formula & space group & system & method & remark & result & expt. \\
\hline
ZnFeZr$_2$ & P4/mmm, #123 & - & DFT-PBEsol & - & reflectance at 589 nm 54.56 %; refractive index at 589 nm 3.432; extinction coefficient at 589 nm 3.251; refractive index at 193 nm 1.197; extinction coefficient at 193 nm 2.174 & - \\
Mo$_2$ZnMnO$_8$ & P2, #3 & 1:1 superlattice & AK13 & - & largest spin moment on one atom 4.483 μB & - \\
AgRu$_4$MoNb$_2$ & P4/mmm, #123 & - & DFT-PBEsol & - & volume 15.0 Å³/atom & - \\
Ni$_2$Pd$_2$Fe$_6$CoMn & Pm, #6 & 1:1 superlattice & DFT-PBEsol & doubtful & volume 11.6 Å³/atom & - \\
ordered RhAl$_{0.5}$Ga$_{0.5}$ & R$\bar{3}$m, #166 & 2:2 superlattice & DFT-PBEsol & - & formation energy -0.90 eV/atom & - \\
Co$_4$VLu & F$\bar{4}$3m, #216 & - & DFT-PBEsol & doubtful & net magnetic moment 0.26 μB/atom & - \\
Zn$_4$EuBaSi$_3$Ge & Cm, #8 & 2:2 superlattice & MACE-MPA-0 (machine-learned potential) & - & shear modulus (Hill average) 36.65 GPa; Young's modulus (Hill average) 90.28 GPa; Poisson's ratio (Hill average) 0.232; longitudinal speed of sound in a polycrystal 4.248 km/s; transverse speed of sound in a polycrystal 2.511 km/s; elastic Debye temperature 304.0 K & - \\
TlAuSc$_2$ & P4/mmm, #123 & - & DFT-PBEsol & - & density of states within about 0.4 eV of the Fermi level 0.873 states/eV per atom & - \\
Al$_2$CuTi$_2$ & I4mm, #107 & - & MACE-MPA-0 (machine-learned potential) & - & volume 15.1 Å³/atom & - \\
Bi$_2$Pb$_2$S$_5$ & - & 2D sheet, 180°-twisted bilayer, S-on-S stacking & DFT (LDA) & - & theoretical smallest direct gap 0.941 eV & - \\
cubic Laves phase Cr$_2$Hf & - & - & hybrid DFT (HSE06) & - & formation energy 0.69 eV/atom & - \\
Ag4InGa & C2/m & 2 + 2 superlattice & DFT (r2SCAN) & doubtful: the k-mesh, or the interpolation on it, may be too coarse & density of states within about 0.4 eV of the Fermi level 0.279 states/eV per atom & - \\
ordered Nb$_2$Te$_2$Se$_{0.5}$S$_{0.5}$ & P2/m, #10 & 2:2 superlattice & DFT (r2SCAN) & - & density 7.086 g/cm³; mean distance to the nearest neighbour 2.661 Å; lattice constant a 10.34 Å; lattice constant b 3.496 Å; lattice constant c 13.10 Å; β of the conventional cell 100.6 ° & - \\
c-BP & - & - & mBJ & - & mean electron effective mass 0.33 m_e & electron mass 0.67 m_e (zincblende, 300 K) \\
CdBr$_2$ & - & 2D sheet & rev-vdW-DF2 & - & electron affinity 4.19 eV & - \\
ZrPdPtSi2 & I-4m2 & - & DFT (LDA) & - & theoretical band gap 0.00 eV & - \\
BaCsSb & P6$_3$/mmc, #194 & - & hybrid DFT (HSE06) & - & theoretical band gap 1.04 eV & - \\
SnGeTe2 & - & sheet, two layers, turned 180°, Sn over Ge & r²SCAN+rVV10 & - & density of states within about 0.2 eV of the Fermi level 0.200 states/eV per atom; binding energy of the two layers 0.346 J/m² & - \\
InYN & P3m1, #156 & 2:2 superlattice & PET-OMat-S (machine-learned potential) & - & formation energy -0.60 eV/atom & - \\
CdSiAsP & I2$_1$2$_1$2$_1$, #24 & 1:1 superlattice & DFT-PBEsol & - & hole mass (harmonic mean over directions) 0.196 m_e & - \\
Sc$_6$AsPS$_4$ & Pmmm, #47 & 1:1 superlattice & PET-OMat-S (machine-learned potential) & - & formation energy -1.76 eV/atom & - \\
Sr$_2$OTe & P4/nmm, #129 & - & DSH & - & theoretical band gap 3.41 eV & - \\
cubic CaGeO3 perovskite & Pm-3m & - & HLE17 & - & mean electron effective mass 0.21 m_e & - \\
ordered AlSb$_{0.5}$As$_{0.5}$ & Cmmm, #65 & 3:3 superlattice & PBEsol+D3(BJ) & - & onset of strong absorption (10 per μm) 2.304 eV; reflectance at 589 nm 37.77 %; refractive index at 589 nm 4.173; extinction coefficient at 589 nm 0.247; refractive index at 193 nm 0.931; extinction coefficient at 193 nm 2.427 & - \\